DFT results

| compound | space group | case | theory | remark | result |
|---|---|---|---|---|---|
| t-HfO2 | - | - | r2SCAN | - | EST (hole) 0.583 eV; single-particle level of the hole polaron measured from the VBM 2.12 eV |
| CdNi4O8 | R-3m | (01-12) surface | r2SCAN | - | surface formation energy 0.94 J/m2 |
| La2OSe2 | #14 | - | DD-r2SCANH with spin-orbit coupling | - | theoretical band gap 3.31 eV |
| Cs2NiFe(CN)6(110) surface | #225 | - | the study of adsorption in HSE06 (starting from r2SCAN+rVV10's structures) | - | CO adsorption energy (HSE06) -0.10 eV |
| Cu2ZnGeTe2S2 | #1 | neutral S-site vacancy | r2SCAN | - | change in total cell magnetization due to one vacancy 0.00 μ_B |
| BiPtTe | #198 | - | r2SCAN+rVV10 | - | volume per atom 24.9 A^3/atom |
| C15 CaPt2 | #227 | - | r2SCAN+rVV10 | - | ρ 12.91 g cm⁻³; energy relative to competing phases -110 meV atom⁻¹; E_coh per atom 5.81 eV/atom; D(EF) 0.69 per eV per atom |
| KAuHg | #62 | - | r2SCAN | - | elastic shear modulus 12 GPa; tensile modulus 33 GPa |
| LiIn2PSe2 | I-4m2 | - | HSE06 | - | theoretical band gap 1.88 eV |
| La3Ag4In4 | Immm | - | r2SCAN | - | ρ 7.72 g cm⁻³; energy relative to competing phases 66 meV atom⁻¹; E_coh per atom 3.42 eV/atom; D(EF) 1.10 per eV per atom |
| Ba5Ti2N6 | #2 | - | r2SCAN | - | volume per atom 20.1 A^3/atom |
| Ba3Mo2O9 | #166 | - | HSE06 | - | net spin moment 0.00 μB/atom |
| ScAlN2 | Pmc21 | (100) surface | r2SCAN | - | surface formation energy 1.85 J/m2 |
| Sn5Te7 | C2/m | - | r2SCAN+rVV10 | - | net spin moment 0.00 μB/atom |
| G-phase Sc6Ni16Si7 | - | - | r2SCAN | the magnetic order is undecided | net spin moment 0.03 μB/atom |
| Cu2BeSiTe4(100) surface | #82 | - | the study of adsorption in HSE06+D4 (starting from r2SCAN+rVV10's structures) | - | adsorption energy ΔE_O calculated with HSE06+D4 -1.03 eV; adsorption energy ΔE_S calculated with HSE06+D4 -1.80 eV; oxygen adsorption energy minus sulfur adsorption energy using HSE06 with the D4 dispersion correction 0.767 eV |